{"formula": "mercury selenide (HgSe2)", "sg": "Pa-3", "case": "(100) slab", "xc": "r2SCAN+rVV10", "E_surf [J/m^2]": 0.30}
{"formula": "monoclinic Nb2SrO6", "case": "(101) slab", "xc": "r2SCAN", "E_surf [J/m^2]": 1.00}
{"formula": "AlGaZnGeN4", "sg": "I-4", "case": "(121) slab", "xc": "r2SCAN", "E_surf [J/m^2]": 2.50}
{"formula": "Ba2Si3Te2O12", "sg": "Fdd2", "case": "(101) slab", "xc": "r2SCAN", "remark": "perhaps lowered by a distortion", "E_surf [J/m^2]": 0.84}
{"formula": "SnHgCuAgTe4", "sg": "I-4", "case": "(123) slab", "xc": "r2SCAN+rVV10", "E_surf [J/m^2]": 0.45}
{"formula": "mercury beryllium telluride (HgBeTe2)", "sg": "Pna21", "case": "(100) slab", "xc": "r2SCAN+rVV10", "E_surf [J/m^2]": 0.34}
{"formula": "ZnCd2Mg4Li14Si7Te28", "sg": "I-4", "case": "(107) slab", "xc": "r2SCAN", "E_surf [J/m^2]": 0.34}
{"formula": "SrPbLa2Ga2O8", "sg": "P21", "case": "(101) surface", "xc": "r2SCAN", "E_surf [J/m^2]": 0.90}
{"formula": "barium lanthanum titanium oxide (Ba13La2Ti16O48)", "sg": "R3m", "case": "(11-20) slab", "xc": "r2SCAN", "E_surf [J/m^2]": 1.17}
{"formula": "Cd3MgSb2As6", "sg": "P1", "case": "(010) slab", "xc": "r2SCAN+rVV10", "E_surf [J/m^2]": 0.73}
{"formula": "Cu7Ag", "sg": "Pmmm", "case": "(111) surface", "xc": "r2SCAN", "E_surf [J/m^2]": 1.48}
{"formula": "Hg-Sn compound HgSn4", "sg": "P6/mmm", "case": "(10-10) slab", "xc": "r2SCAN", "E_surf [J/m^2]": 0.34}
{"formula": "barium yttrium oxide (Ba3Y4O9)", "sg": "P6322", "case": "(11-20) slab", "xc": "r2SCAN", "E_surf [J/m^2]": 1.11}
{"formula": "Ti5Pt3", "sg": "P63/mcm", "case": "(0001) surface", "xc": "r2SCAN", "E_surf [J/m^2]": 1.92}
{"formula": "manganese beryllium boride (MnBe2B2)", "sg": "C2/m", "case": "(11-2) slab", "xc": "r2SCAN", "E_surf [J/m^2]": 1.73}
{"formula": "cesium thallium antimonide (Cs2TlSb7)", "sg": "P-1", "case": "(-111) slab", "xc": "r2SCAN+rVV10", "remark": "perhaps lowered by a distortion", "E_surf [J/m^2]": 0.15}
{"formula": "SrSn2O5", "sg": "Cmcm", "case": "(131) surface", "xc": "r2SCAN", "E_surf [J/m^2]": 1.12}
{"formula": "scandium aluminum oxide (Sc3AlO)", "sg": "Pm-3m", "case": "(100) slab", "xc": "r2SCAN+rVV10", "E_surf [J/m^2]": 1.48}
{"formula": "Sc3CN", "sg": "P3m1", "case": "(0001) slab", "xc": "r2SCAN", "E_surf [J/m^2]": 1.30}
{"formula": "lithium zirconium selenide (LiZrSe2)", "sg": "P63/mmc", "case": "(10-14) slab", "xc": "r2SCAN", "E_surf [J/m^2]": 0.78}
{"formula": "Ta-Mo-Ga-Sn compound Ta8MoGa2Sn", "sg": "C2/c", "case": "(201) slab", "xc": "r2SCAN", "E_surf [J/m^2]": 2.42}
{"formula": "GaCuSi2As4", "sg": "I-4", "case": "(211) slab", "xc": "r2SCAN", "E_surf [J/m^2]": 0.82}
{"formula": "Ti3B2C2", "sg": "R-3m", "case": "(10-17) slab", "xc": "PBEsol", "E_surf [J/m^2]": 2.50}
{"formula": "scandium aluminum oxide (ScAl3O6)", "sg": "R3", "case": "(2-1-13) slab", "xc": "r2SCAN", "E_surf [J/m^2]": 1.87}